r2SCAN with semicore states gives an O atom (bonded to 1 Ga and 2 Zn at 1.84 to 1.99 Å) in amorphous Ga-Zn oxide (Ga:Zn = 1:1) (defect-free, quenched sample 3) (remark: such values missed their lab check; a learned potential made the glass) a quadrupole coupling C_Q of ¹⁷O of 4.36 MHz.

LAK on r2SCAN geometries gives an O atom (bonded to 1 In and 3 Ga; 2.82 Å from the defect) at an O vacancy (charge 0; the missing O was bonded to 3 Ga; nearest metals Ga at 1.5 Å, Ga at 2.0 Å, Ga at 2.1 Å, In at 3.5 Å and Ga at 3.7 Å) in amorphous In-Ga oxide (In:Ga = 1:5) (remark: such values missed their lab check; a learned potential made the glass) a quadrupole coupling C_Q of ¹⁷O of 4.08 MHz.

r2SCAN with semicore states gives an O atom (bonded to 2 Ga and 1 Zn at 1.83 to 1.96 Å) in amorphous oxide of Ga and Zn in the atomic ratio 5:1 (defect-free, quenched sample 5) (remark: such values missed their lab check; a learned potential made the glass) a quadrupole coupling C_Q of ¹⁷O of 5.74 MHz.